Simulation summary

According to ωB97M-V/SMD//B3LYP-D4, the oxidation of the Ge-Ge bond in the Ge(OH)3-GeH3 cluster (a model for germanium) by H2O2 in the presence of HCl in aqueous medium (stepwise oxidation mechanism, with 3 additional explicit waters, etchant as a preformed complex at 1 M) (remark: this method missed its lab check) has a Gibbs energy of the reactant complex relative to the separated reactants (25 °C) of 15.3 kJ/mol, a Gibbs energy of the first transition state relative to the separated reactants (Ge-Cl forms and Ge-Ge breaks, 25 °C) of 49.9 kJ/mol, a Gibbs energy of the intermediate relative to the separated reactants (with the bond broken and nothing in its place, 25 °C) of 29.2 kJ/mol, a Gibbs energy of the second transition state relative to the separated reactants (2 Ge-O bonds form, Ge-Cl breaks and O-O breaks, 25 °C) of 110.4 kJ/mol and a Gibbs energy of the product complex relative to the separated reactants (25 °C) of -359.8 kJ/mol.

According to ωB97M-V/C-PCM//B3LYP-D4, the aqueous cleavage of the Ge-O bond of Ge(OGeH3)2(OH)-OGeH3 (a cluster model of GeO2) by HF with H3O⁺ (3 further explicit waters, etchant at 1 mol/L, its parts already together, associative path) (remark: this method missed its lab check) has a Gibbs energy of the reactant complex relative to the separated reactants (25 °C) of 26.1 kJ/mol, a Gibbs energy of the first transition state relative to the separated reactants (Ge-F forms and 2 H transfers, 25 °C) of 34.9 kJ/mol, a Gibbs energy of the intermediate relative to the separated reactants (adduct, 25 °C) of -0.1 kJ/mol, a Gibbs energy of the second transition state relative to the separated reactants (Ge-O breaks, 25 °C) of 22.6 kJ/mol and a Gibbs energy of the product complex relative to the separated reactants (25 °C) of 15.4 kJ/mol.

At the LC-ωPBE-D3(BJ)/SMD//B3LYP-D4 level, the wet-etch step in which aqueous OH⁻ breaks the Al-Sb bond of the AlSb cluster model AlCl2(H2O)-SbH2 (3 additional explicit water molecules, 1 M etchant, hydrolysis) (remark: this method missed its lab check; includes the metal's uptake of water; the metal may hold too few waters) shows a Gibbs energy of the reactant complex relative to the separated reactants (25 °C) of -78.3 kJ/mol, a Gibbs energy of the first transition state relative to the separated reactants (Al-Sb breaks, 25 °C) of -47.7 kJ/mol, a Gibbs energy of the intermediate relative to the separated reactants (with the bond broken and no new group other than water on the metal, 25 °C) of -67.8 kJ/mol, a Gibbs energy of the second transition state relative to the separated reactants (H transfer, 25 °C) of -62.5 kJ/mol and a Gibbs energy of the product complex relative to the separated reactants (25 °C) of -142.4 kJ/mol.

At the ωB97M-V/C-PCM//B3LYP-D4 level, the aqueous cleavage of the P-O bond of PO(OH)2-OPO(OH)2 (a cluster model of phosphosilicate glass) by HF2⁻ (3 further explicit waters, etchant at 1 mol/L, associative path) (remark: this method missed its lab check) shows a Gibbs energy of the reactant complex relative to the separated reactants (25 °C) of -51.3 kJ/mol and a Gibbs energy of the first intermediate relative to the separated reactants (adduct, 25 °C) of 7.8 kJ/mol.

At the r2SCAN-D4/SMD//B3LYP-D4 level, the aqueous cleavage of the Si-N bond of Si(NH2)3-NH2 (a cluster model of silicon nitride) by H3PO4 with H3O⁺ (3 further explicit waters, etchant at 1 mol/L, its parts already together, associative path) (remark: this method missed its lab check) shows a Gibbs energy of the reactant complex relative to the separated reactants (25 °C) of -52.3 kJ/mol, a Gibbs energy of the first transition state relative to the separated reactants (Si-O forms, 25 °C) of -37.9 kJ/mol, a Gibbs energy of the first intermediate relative to the separated reactants (adduct, 25 °C) of -68.9 kJ/mol and a Gibbs energy of the second transition state relative to the separated reactants (4 H transfers, 25 °C) of -63.5 kJ/mol.

According to ωB97M-V/SMD//B3LYP-D4, the aqueous oxidation of the Ge-Si bond of GeH2(OH)-SiH3 (a cluster model of SiGe) by H2O2 with HCl (3 further explicit waters, etchant at 1 mol/L, its parts already together, multistep oxidation) (remark: this method missed its lab check) has a Gibbs energy of the reactant complex relative to the separated reactants (25 °C) of 7.0 kJ/mol, a Gibbs energy of the first intermediate relative to the separated reactants (with the bond whole, 25 °C) of 60.5 kJ/mol, a Gibbs energy of the second intermediate relative to the separated reactants (with the bond broken and nothing in its place, 25 °C) of 51.4 kJ/mol, a Gibbs energy of the third transition state relative to the separated reactants (Ge-O forms, O-O breaks and H transfer, 25 °C) of 87.2 kJ/mol and a Gibbs energy of the product complex relative to the separated reactants (25 °C) of -446.2 kJ/mol.

At the ωB97M-V/C-PCM//B3LYP-D4 level, the aqueous cleavage of the Si-O bond of Si(OSiH3)(CH3)2-OSiH3 (a cluster model of a low-k organosilicate) by H2F3⁻ (3 further explicit waters, etchant at 1 mol/L, associative path) (remark: this method missed its lab check) shows a Gibbs energy of the reactant complex relative to the separated reactants (25 °C) of 43.7 kJ/mol, a Gibbs energy of the first transition state relative to the separated reactants (Si-F forms and 2 H transfers, 25 °C) of 84.6 kJ/mol, a Gibbs energy of the intermediate relative to the separated reactants (adduct, 25 °C) of 67.1 kJ/mol, a Gibbs energy of the second transition state relative to the separated reactants (Si-O breaks, 25 °C) of 70.6 kJ/mol and a Gibbs energy of the product complex relative to the separated reactants (25 °C) of 41.0 kJ/mol.